Within GGA-PBEsol, NiFeYSi₂ in I-4m2 is found to have a N(E) within ~0.2 eV of EF of 0.608 states/eV per atom, a GH of 96.82 GPa, a VRH-averaged elastic modulus E of 240.4 GPa, a C11 of 258.1 GPa, a C12 of 100.7 GPa and a C13 of 106.2 GPa.

Within r²SCAN, the (0001) facet of Pb₃Ba in R-3m (5.7 Å film) is found to have a N(E) within ~0.2 eV of EF of 0.425 states/eV per atom.

WGe₂ in I4/mmm was studied in optB86b-vdW, where its N(E) within ~0.2 eV of EF equals 0.292 states/eV per atom and its average electron speed at the Fermi level equals 4.525 10⁵ m/s.

RuO₂ in P4₂/mnm was studied in GGA-PBEsol, where its N(E) within ~0.2 eV of EF equals 0.590 states/eV per atom.

Within LDA, a nanosheet of VOCl in Pmmn (2 layers) is found to have a N(E) within ~0.2 eV of EF of 0.869 states/eV per atom, a spin polarization near EF of 98.85 % and a largest local spin magnetic moment μ_spin of 1.855 μB.

Within GGA-PBEsol, the (100) facet of Hf₂CSi in Pmn2₁ (8.0 Å film) is found to have a N(E) within ~0.2 eV of EF of 0.530 states/eV per atom.

Within GGA-PBE, the (110) facet of GaIn in Pm-3m (10.0 Å film) is found to have a N(E) within ~0.2 eV of EF of 0.457 states/eV per atom.

Within GGA-PBEsol, the (100) facet of MnP-type NiSi in Pnma (10.3 Å film) is found to have a N(E) within ~0.2 eV of EF of 0.386 states/eV per atom.